{"compound": "a single Ru adatom on two layers of pseudomorphic Rh on Cu(111)", "method": "RPBE", "remark": "the same calculation in r2SCAN+rVV10 missed its lab check on metal adatoms; the adatom is metastable, as it's lower once it enters or rearranges the surface; the adatom is partly embedded, or the surface buckles under it; probably depends on the cell's size; functionals disagree on its spin; the added element's arrangement is assumed", "E_b of the adatom relative to the free atom (negative = bound) [eV]": -3.926}
{"compound": "one adsorbed Mn atom on an Zn(0001) substrate", "method": "DFT (PBEsol)", "remark": "the same calculation in r2SCAN+rVV10 missed its lab check on metal adatoms; functionals disagree on its spin", "E_b of the adatom relative to the free atom (negative = bound) [eV]": -1.715}
{"compound": "isolated F adatom on single-layer MoTe2", "method": "rev-vdW-DF2", "remark": "not checked against measurements", "E_b of the adatom relative to the free atom (negative = bound) [eV]": -2.536}
{"compound": "isolated Hf adatom on the bare MgO(100) surface", "method": "DFT (PBEsol)", "remark": "the same calculation in r2SCAN+rVV10 missed its lab check on metal adatoms", "E_b of the adatom relative to the free atom (negative = bound) [eV]": -2.196}
{"compound": "one adsorbed Zr atom on an Ni(100) substrate", "method": "RPBE", "remark": "the same calculation in r2SCAN+rVV10 missed its lab check on metal adatoms; the adatom is metastable, as it's lower once it enters or rearranges the surface", "E_b of the adatom relative to the free atom (negative = bound) [eV]": -6.164}
{"compound": "isolated Ir adatom on Au(111) under 3% biaxial compressive strain", "method": "r2SCAN+rVV10", "remark": "this method missed its lab check on metal adatoms; functionals disagree on its spin", "E_b of the adatom relative to the free atom (negative = bound) [eV]": -3.575}
{"compound": "a single Rh adatom on Mo(211)", "method": "RPBE", "remark": "the same calculation in r2SCAN+rVV10 missed its lab check on metal adatoms", "E_b of the adatom relative to the free atom (negative = bound) [eV]": -5.562}
{"compound": "one adsorbed O atom on an Rh(100) substrate", "method": "DFT (PBEsol)", "remark": "not checked against measurements", "E_b of the adatom relative to the free atom (negative = bound) [eV]": -5.639}
{"compound": "isolated H adatom on the bare NiAl(110) surface", "method": "RPBE", "remark": "not checked against measurements", "E_b of the adatom relative to the free atom (negative = bound) [eV]": -2.455}
{"compound": "isolated Mn_ad on Ti(0001) (biaxial tension, ε = 3%)", "method": "DFT (PBEsol)", "remark": "the same calculation in r2SCAN+rVV10 missed its lab check on metal adatoms; functionals disagree on its spin", "E_b of the adatom relative to the free atom (negative = bound) [eV]": -3.652}
{"compound": "isolated Na adatom on single-layer WSe2", "method": "rev-vdW-DF2", "remark": "the same calculation in r2SCAN+rVV10 missed its lab check on metal adatoms", "E_b of the adatom relative to the free atom (negative = bound) [eV]": -0.705}
{"compound": "a single Mn adatom on W(110) under 1.5% of biaxial tension", "method": "DFT (PBEsol)", "remark": "the same calculation in r2SCAN+rVV10 missed its lab check on metal adatoms", "E_b of the adatom relative to the free atom (negative = bound) [eV]": -4.008}
{"compound": "single Co adatom on In-substituted Al(111) (In in 1/4 of the top layer)", "method": "r2SCAN+rVV10", "remark": "this method missed its lab check on metal adatoms; the adatom is metastable, as it's lower once it enters or rearranges the surface; functionals disagree on its spin; the added element's arrangement is assumed", "E_b of the adatom relative to the free atom (negative = bound) [eV]": -3.641}
{"compound": "one Pd atom adsorbed on the bare (0001) surface of α-Al2O3", "method": "rev-vdW-DF2", "remark": "the same calculation in r2SCAN+rVV10 missed its lab check on metal adatoms", "E_b of the adatom relative to the free atom (negative = bound) [eV]": -1.611}
{"compound": "single Ag adatom on the bare wurtzite ZnO(10-10) surface", "method": "rev-vdW-DF2", "remark": "the same calculation in r2SCAN+rVV10 missed its lab check on metal adatoms", "E_b of the adatom relative to the free atom (negative = bound) [eV]": -1.151}
{"compound": "one adsorbed Ir atom on an Zr(0001) substrate", "method": "RPBE", "remark": "the same calculation in r2SCAN+rVV10 missed its lab check on metal adatoms; the adatom is metastable, as it's lower once it enters or rearranges the surface; the program warned about an electronic state; the slab's magnetism may be an artefact", "E_b of the adatom relative to the free atom (negative = bound) [eV]": -7.667}
{"compound": "adsorbed Cl monomer on ML 1T-HfS2", "method": "r2SCAN+rVV10", "remark": "not checked against measurements", "E_b of the adatom relative to the free atom (negative = bound) [eV]": -0.749}
{"compound": "isolated Ti adatom on an h-BN monolayer", "method": "r2SCAN+rVV10", "remark": "this method missed its lab check on metal adatoms", "E_b of the adatom relative to the free atom (negative = bound) [eV]": -0.829}
{"compound": "one adsorbed antimony atom on a dimerized Si(100)-(2×1) surface whose dimer atoms each carry a single chlorine atom", "method": "r2SCAN+rVV10", "remark": "not checked against measurements; the adatom is metastable, as it's lower once it enters or rearranges the surface", "E_b of the adatom relative to the free atom (negative = bound) [eV]": -0.154}
{"compound": "a single Ni adatom on Ir(111) under 1.5% of biaxial tension", "method": "r2SCAN+rVV10", "remark": "this method missed its lab check on metal adatoms; the program warned about an electronic state; functionals disagree on its spin", "E_b of the adatom relative to the free atom (negative = bound) [eV]": -4.152}
{"compound": "a single In adatom on bare TiC(100)", "method": "r2SCAN+rVV10", "remark": "this method missed its lab check on metal adatoms", "E_b of the adatom relative to the free atom (negative = bound) [eV]": -2.315}